Co3Ni3Cu2 in Pmm2, orthorhombic, 1:1 superlattice | DFT (r2SCAN) | magnetic moment per atom: 0.9 μ_B/atom
Cr2Co2SiGe in P-6m2, hexagonal, 3:3 superlattice | DFT (PBEsol) | magnetic moment per atom: 0.7 μ_B/atom
Mg2CoCd3 in R-3m, rhombohedral | DFT (r2SCAN) | magnetic moment per atom: 0.3 μ_B/atom
Cs2MnCdBr6 in P-3m1, trigonal, 1:1 superlattice | DFT (LDA) | magnetic moment per atom: 0.5 μ_B/atom
Co3Ni in P4/mmm, tetragonal | DFT (r2SCAN) | magnetic moment per atom: 1.6 μ_B/atom
FeNiZn4CdAg in Pmmm, 1 + 1 superlattice | DFT (r2SCAN) (remark: doubtful) | magnetic moment per atom: 0.3 μ_B/atom
Ta3FeNi in Cmmm, orthorhombic, 1:1 superlattice | DFT (PBEsol) | magnetic moment per atom: 0.3 μ_B/atom
K2FeRuO6 in Fm-3m, cubic, 1:1 superlattice | BLYP | magnetic moment per atom: 0.3 μ_B/atom